DFT (PBEsol) run on SrCuGe in I4₁md, (100) slab, 8.6 Å film finished: work function Φ = 3.19 eV
PBEsol+D3 run on CsPo in P6₃/mmc, (112̄0) slab, 9.3 Å film (remark: doubtful) finished: work function Φ = 2.97 eV
SOGGA run on BaSr₂Zn in P4/mmm, (110) slab, 5.6 Å film finished: work function Φ = 2.49 eV
hybrid DFT (HSE06) run on Mo₂Rh₂Pt₅ in C2/m, (100) slab, 12.4 Å film finished: work function Φ = 5.01 eV
DFT (r2SCAN) run on HfTaS₂TeSe, two-dimensional structure finished: work function Φ = 4.87 eV
DFT (PBEsol) run on IrAsTe in Pmn2₁, (100) slab, 9.8 Å film finished: work function Φ = 4.93 eV
BEEF-vdW run on CaLa₂Ni₄Ga₂ in C2/m, (010) slab, 8.3 Å film finished: work function Φ = 3.33 eV
hybrid DFT (HSE06) run on MgZnGa in P6̄m2, (112̄0) slab, 10.8 Å film finished: work function Φ = 4.24 eV